Computed values

Within HSE, a Ge atom (bonded to 3 O at 1.78 to 1.84 Å and 1 Ge at 2.62 Å; 1.6 Å from the defect's centre; 3.9 Å into the amorphous GeO2 from the interface) at an O vacancy (charge 0; 2.6 Å into the amorphous GeO2 from the interface) in a stack of GeO2 layer on the (001) surface of germanium (remark: one small model of the interface) is found to have an intrinsic-atomic-orbital (IAO) charge of Ge (ground state) of 1.28 e.